DFT results

We ran r²SCAN+rVV10 on LaO5W in P-1, #2 and found that its D_calc is 7.56 g cm⁻³, its E_compound − E_competing phases is 44 meV per atom and its cohesive energy Ec is 6.66 eV per atom.
When Mo4N5Y in Pm, #6 is calculated with DFT (r2SCAN), the D_calc is 7.43 g cm⁻³, the E_compound − E_competing phases is 28 meV per atom, the cohesive energy Ec is 5.88 eV per atom and the density of states at the Fermi energy is 0.31 per eV per atom.
When O3STe2 in P1, #1 is calculated with r²SCAN+rVV10, the D_calc is 4.66 g cm⁻³, the E_compound − E_competing phases is 57 meV per atom and the cohesive energy Ec is 3.62 eV per atom.
When AgAsCu2S4 in I-42m, #121 is calculated with r²SCAN+rVV10, the total magnetic moment per atom is 0.0 Bohr magnetons per atom.
When AsF5Sr2Ti2 in Fmm2, #42 is calculated with r²SCAN+U, the formation energy is -3.0 eV per atom.
We ran r²SCAN+rVV10 on LaNbS6Sc2 in R-3m, #166 and found that its total magnetic moment per atom is 0.0 Bohr magnetons per atom.
We ran PBEsol+DMFT at 600 K with a fixed double counting on AsCCr2 in P6_3/mmc, #194 (double counting: fixed, bands: pbesol, kelvin: 600) and found that its magnetic-ion contribution to the states at the poorer edge of the DMFT gap (0 if there is no gap or a wide band sets it) is 0.00 %.
When BiRbSn in P6_3mc, #186 (spin polarization neglected) is calculated with DFT (r2SCAN), the V/N is 41 Å³/atom.